First-principles data

HSE06 predicts that magnesium replacing silicon complexed with boron replacing silicon (Mg_Si–B_Si) in β-Si3N4 (charge -2, spin 1/2, about Cs symmetry, nucleus: N with 3 Si at 1.72 to 1.76 Å, 2.87 Å from the atom with the most spin, mean of 2 alike) has an isotropic ¹⁴N hyperfine coupling a of 3.60 MHz, an axial ¹⁴N hyperfine coupling b (A∥ = a + 2b) of 2.86 MHz, a quadrupole coupling eQVzz/h of ¹⁴N of -1.87 MHz, a field-gradient asymmetry η of 0.02, a net spin on the atom (in its Voronoi cell) of 0.047 electrons and a net s spin on the atom (in its PAW sphere) of 0.002 electrons.
HSE06 predicts that phosphorus replacing silicon complexed with boron replacing silicon (P_Si–B_Si) in sinoite (Si2N2O) (charge +1, spin 1/2, about C1 symmetry, nucleus: N with 1 B at 1.66 Å and 2 Si at 1.81 to 1.82 Å, with the most spin) (remark: not fully relaxed) has an isotropic ¹⁴N hyperfine coupling a of 31.6 MHz, an axial ¹⁴N hyperfine coupling b (A∥ = a + 2b) of 38.6 MHz, a quadrupole coupling eQVzz/h of ¹⁴N of 3.91 MHz, a field-gradient asymmetry η of 0.14, a net spin on the atom (in its Voronoi cell) of 0.808 electrons and a net s spin on the atom (in its PAW sphere) of 0.021 electrons.
HSE06 predicts that the fluorine interstitial complexed with germanium replacing gallium (F_i–Ge_Ga) in wurtzite GaN (charge +1, spin 1/2, about C1 symmetry, nucleus: N with 3 Ga at 1.89 to 1.95 Å and 1 F at 2.15 Å, with the most spin) (remark: this charge is never the stable one) has an isotropic ¹⁴N hyperfine coupling a of 32.0 MHz, an axial ¹⁴N hyperfine coupling b (A∥ = a + 2b) of 39.1 MHz, a quadrupole coupling eQVzz/h of ¹⁴N of 4.05 MHz, a field-gradient asymmetry η of 0.04, a net spin on the atom (in its Voronoi cell) of 0.808 electrons and a net s spin on the atom (in its PAW sphere) of 0.022 electrons.
HSE06 predicts that Ag on Zn's site next to N on O's site in wurtzite ZnO (space group P63mc) (charge -1, spin 1/2, about C3v symmetry, nucleus: N with 3 Zn at 1.92 Å and 1 Ag at 2.14 Å, part of the defect and with the most spin) has an isotropic ¹⁴N hyperfine coupling a of 21.3 MHz, an axial ¹⁴N hyperfine coupling b (A∥ = a + 2b) of 27.2 MHz, a quadrupole coupling eQVzz/h of ¹⁴N of 4.54 MHz, a field-gradient asymmetry η of 0.00, a net spin on the atom (in its Voronoi cell) of 0.581 electrons and a net s spin on the atom (in its PAW sphere) of 0.015 electrons.
HSE06 predicts that scandium replacing aluminum complexed with carbon replacing nitrogen (Sc_Al–C_N) in w-AlN (charge 0, spin 1/2, about C3v symmetry, nucleus: N with 4 Al at 1.88 to 1.90 Å, 3.16 Å from the atom with the most spin, mean of 6 alike) has an isotropic ¹⁴N hyperfine coupling a of -0.42 MHz, an axial ¹⁴N hyperfine coupling b (A∥ = a + 2b) of 0.11 MHz, a quadrupole coupling eQVzz/h of ¹⁴N of -0.27 MHz, a field-gradient asymmetry η of 0.46 and a net spin on the atom (in its Voronoi cell) of 0.000 electrons.
DD-PBE0 on HSE06 geometries gives N on O's site next to N on O's site in ZrSiO4 (space group I41/amd) (charge -1, spin 1/2, about C1 symmetry, nucleus: N with 1 Si at 1.66 Å and 2 Zr at 2.04 to 2.19 Å, part of the defect, 2.76 Å from the atom with the most spin) (remark: this charge is never the stable one) an isotropic ¹⁴N hyperfine coupling a of 10.5 MHz, an axial ¹⁴N hyperfine coupling b (A∥ = a + 2b) of 6.46 MHz, a quadrupole coupling eQVzz/h of ¹⁴N of 0.99 MHz and a net spin on the atom (in its Voronoi cell) of 0.124 electrons.
DD-PBE0 on HSE06 geometries predicts that the hydrogen interstitial complexed with oxygen replacing nitrogen (H_i–O_N) in cubic BN (space group F-43m, #216) (charge +1, spin 1/2, about C3v symmetry, nucleus: N with 4 B at 1.51 to 1.57 Å, 2.05 Å from the atom with the most spin, mean of 3 alike) (remark: this charge is never the stable one) has an isotropic ¹⁴N hyperfine coupling a of 2.26 MHz, an axial ¹⁴N hyperfine coupling b (A∥ = a + 2b) of 2.79 MHz, a quadrupole coupling eQVzz/h of ¹⁴N of 0.62 MHz and a net spin on the atom (in its Voronoi cell) of 0.037 electrons.
r2SCAN on HSE06 geometries predicts that the hydrogen interstitial complexed with nitrogen replacing oxygen (H_i–N_O) in ferroelectric orthorhombic HfO2 (charge +1, spin 1/2, on the O site with 3 Hf at a mean 2.10 Å, about C1 symmetry, nucleus: N with 1 H at 1.02 Å and 3 Hf at 2.13 to 2.49 Å, part of the defect and with the most spin) (remark: this charge is never the stable one; the electron may be partly the host's own; in a test radical the isotropic part was over 25% off the all-electron value) has an isotropic ¹⁴N hyperfine coupling a of 36.4 MHz and an axial ¹⁴N hyperfine coupling b (A∥ = a + 2b) of 31.8 MHz.
PBEsol on HSE06 geometries predicts that an indium vacancy complexed with nitrogen replacing oxygen (V_In–N_O) in monoclinic InGaZnO4 (space group P2/m, #10) (Ga and Zn ordered in rows, charge -1, spin 1/2, on the In site with 6 O at a mean 2.19 Å and the O site with 1 Ga and 3 In at a mean 2.15 Å, about C1 symmetry, nucleus: N with 1 O at 1.35 Å, 1 Ga at 2.00 Å and 1 In at 2.23 Å, part of the defect and with the most spin) (remark: this charge is never the stable one) has an isotropic ¹⁴N hyperfine coupling a of 22.6 MHz, an axial ¹⁴N hyperfine coupling b (A∥ = a + 2b) of 31.8 MHz and a net spin on the atom (in its Voronoi cell) of 0.632 electrons.